PBEsol predicts that BeAg₂SnSe₄ (beryllium silver tin selenide) (No. 82) has a volume of 23.8 Å³ per atom.

r2SCAN+rVV10 gives a two-dimensional structure of TaNi₂Te₃ (tantalum nickel telluride) (No. 11) (1-layer) a formation energy of -0.30 eV per atom.

r2SCAN predicts that a neutral Vac_Sb center (next to 2 Al, 2 Ga and 4 Sb) in Ga₃AlN₂Sb₂ (No. 1) (periodic cell with 32 atoms) has a density of states within about 0.4 eV of the Fermi level of 0.172 states/eV per atom.

HSE12 gives the Pd-In-Al compound Pd₄In₃Al (No. 123) a calculated band gap of 0.00 eV.

PET-OMAD-S (machine-learned potential) predicts that the (112̄0) face of Mg-Pd-Al compound Mg₂PdAl (No. 194) (d_slab = 10.9 Å) has a surface energy of 1.17 J/m².

PBEsol predicts that MgCdZn₄O₆ (magnesium cadmium zinc oxide) (No. 12) (remark: doubtful) has a static dielectric constant of 33.9.

r2SCAN gives P substituting for N (site 4 of 4) in Hf2Ti5N7 (R-3m) (4.76% P) a density of states within about 0.4 eV of the Fermi level of 0.389 states/eV per atom.

TM gives a neutral Vac_Sc center (site 2 of 2) in Sc₃S₄ (scandium sulfide) (No. 139) (35-atom supercell, Sc-rich conditions) (remark: doubtful: it includes the strain energy of another functional's geometry) a formation energy of 3.28 eV.

r2SCAN predicts that the (110) surface of low-cristobalite AlPO4 (C2221) (10.2 Å film) has an electron affinity of 2.48 eV.

MS-B86bl gives the (112̄0) face of Cu-Al compound CuAl₃ (No. 166) (d_slab = 7.0 Å) a calculated band gap of 0.00 eV.

LDA predicts that a Ge_Sb center (site 3 of 3) in In₃Ga₂Sb₅ (indium gallium antimonide) (No. 22) (1 in every 15 substituted) has a calculated gap between filled and empty levels of 0.000 eV.

HSE06 gives a Cl_S center in a sheet of ZrS₂ (zirconium sulfide) (1 in every 24 substituted) a work function of 5.23 eV.

PBEsol gives the InAl₂P₂Sb (112̄0) surface (No. 156) (d_slab = 6.1 Å) an ionization potential of 5.02 eV.

PBEsol gives an As_P center (site 1 of 2) in La₅P₄S (No. 12) (1 in every 12 substituted) a substitution energy of 0.11 eV.

PBEsol predicts that a N_O center (2-fold site) in UH₂O₄ (No. 64) (1 in every 24 substituted) has a lattice constant a of 4.188 Å, a lattice constant b of 10.15 Å, a lattice constant c of 6.792 Å, a mean distance from the doped site to its 2 nearest neighbours of 1.735 Å and a change in volume per atom of -0.248 %.

HSE06 gives a Ba_K center in Rb₃KAg₂Sb₂ (rubidium potassium silver antimonide) (No. 6) (1 in every 4 substituted) (remark: doubtful) a substitution energy of 0.13 eV.

vdW-DF3-opt1 predicts that the BaZnOS (100) surface (No. 29) (d_slab = 15.6 Å) has an electron affinity of 2.67 eV.

HSEsol predicts that PdPtF₈ (palladium platinum fluoride) (No. 44) has a mean electron effective mass of 2.66 electron masses.

MS0 predicts that a neutral Si_Sn center (next to 1 C) in Sn₂Si₄C₃Ge₃ (No. 1) (periodic cell with 24 atoms) has a density of states within about 0.4 eV of the Fermi level of 0.128 states/eV per atom.

PBEsol predicts that pyrite-type PdF₂ has a density of states within about 0.4 eV of the Fermi level of 0.718 states/eV per atom.

r2SCAN+SOC gives a Sb_Ta center in Ta₂AlC MAX phase (1 in every 16 substituted) a substitution energy of 5.31 eV.

r2SCAN+rVV10 gives Sb₂CrS₆ (No. 12) a volume of 21.8 Å³ per atom.

vdW-DF-C09 predicts that fluorite-type PtSn₂ (No. 225) has a density of states within about 0.4 eV of the Fermi level of 0.360 states/eV per atom.

PET-OMat-S (machine-learned potential) predicts that the (110) surface of MnPd3Ga2 (P4/mmm) (8.9 Å film) has a surface energy of 0.87 J/m².